Computed values

r2SCAN predicts that orthorhombic KGa (Pnma) has an elastic constant (C44) of 1.6 GPa, an elastic constant (C55) of 9.2 GPa and an elastic constant (C66) of 4.4 GPa. r2SCAN predicts that orthorhombic Ba$_{2}$Pt$_{2}$Au (Immm) has a shear modulus of 23.5 GPa, a Young's modulus of 63.3 GPa, a Poisson ratio of 0.35, a density of 10.9 g/cm³, a hydrostatic bulk modulus of 69.0 GPa and a universal anisotropy index of 0.67.